DFT results

Compound  Symmetry  System  Functional  Remark  Result
CH3CH(CH3)NC(CH3)(O)NCH(CH3)CH3 adsorbed on Cu(111)  -  -  RPBE//rev-vdW-DF2  the same calculation in rev-vdW-DF2 missed its lab check  formation energy relative to CH4(g), NH3(g), H2O(g) and H2(g) 12.08 eV
Al  No. 225  Fe substituting for Al at the (111) coherent twin boundary  DFT (r2SCAN)  this method missed its lab check; the reference site may not be converged  change in fault energy per 1% of sites, estimated for a dilute random solid solution 6.6 mJ/m²
bare W(110) surface  -  tetrakis(tert-butoxo)hafnium adsorbed on a full inhibitor layer of butanethiol (bound by BuSH → C4H9* + S* + ½ H2; 2.7 per nm²), less one molecule per cell,, 1.48 nm² supercell  r2SCAN+rVV10  -  shortest distance from the molecule's H to the surface's W 3.05 angstrom; precursor Hf height relative to the top of the undisturbed layer (highest heavy atom) 1.7 angstrom; Q_Bader(adsorbate) -0.06 e
[Cu(H2O)4]⁺(aq) + C3H3N2⁻(aq) ⇌ [Cu(C3H4N2)(OH)](aq) + 3 H2O  -  ligand, in any protonation state: pyrazole  PBE0-D3(BJ)/SMD//B3LYP-D4 with 12 explicit outer waters  the same calculation in ωB97M-V/SMD missed its lab check; the method's mean absolute error on like measurements is 2.2 log units  binding constant expressed as log10 K at 25 °C 11.6
hydroxylated (0001) surface of α-quartz SiO2 with 9.7 geminal Si-OH groups per nm²  -  etch step (*O)SiF3 + HBr(g) → *OH + SiBrF3(g) (HBr breaking the last Si-O back bond; once the site has reacted with 1 HF), 1.44 nm² surface cell  transition-state theory on RPBE//r2SCAN+rVV10  r2SCAN+rVV10 missed its lab check on barriers  log10 reaction rate (s⁻¹ per free site, from gas, 1 Torr, 25 °C) -30.4; log10 reaction rate (s⁻¹ per free site, from gas, 1 Torr, 250 °C) -16.5; log10 reaction rate (s⁻¹ per free site, from gas, 1 Torr, 600 °C) -9.0
the reaction Ir(cyclo[CCHCHCHCH])* → Ir* + cyclo[CCHCHCHCH]* on Ir(111)  -  -  optB88-vdW//rev-vdW-DF2  this method puts whole depositions too far uphill  reaction energy E_rxn, non-interacting separate adsorbates 0.57 eV
the gas-phase dissociative electron attachment e⁻ + FeI2 → FeI + I⁻  -  -  B2GP-PLYP-D3(BJ)//ωB97X-D3(BJ)  not checked against measurements; a ground state's spin is unsure  thermochemical threshold Eth(0 K) 0.44 eV
formation of cyclo[C(CH2CH3)(SiI2)CHCHCHCH]* and I* from cyclo[C(CH2CH3)(SiI3)CHCHCHCH]* on the Si termination of IrSi(011) (lattice constants b < a < c)  -  -  harmonic transition-state theory on rev-vdW-DF2  this method missed its lab check on barriers  log10 of the forward rate constant in s⁻¹ at 200 °C 2.6; log10 of the forward rate constant in s⁻¹ at 300 °C 4.6; log10 of the forward rate constant in s⁻¹ at 400 °C 6.0; log10(k_rev/s⁻¹) at 300 °C, per site at unit coverages -15.7; reactive sticking coefficient at 300 °C (log10) -0.1